DFT results

the aqueous [TeO(C2HO4)2(OH)3]⁻ ion (octahedral, singlet, ligand bound by 2 carboxyl O, protonated at carboxyl O ×2; ligand, in any protonation state: oxalate) was studied in ωB97M-V/SMD//B3LYP-D4 with no outer waters, where its IAO partial charge of Te equals 2.75 e, its mean intrinsic atomic orbital charge per oxalate ligand equals -0.62 e, its average OH ligand charge (IAO) equals -0.48 e, its intrinsic atomic orbital (IAO) partial charge of the oxo ligand equals -1.07 e and its highest IAO charge on any H atom equals 0.440 e.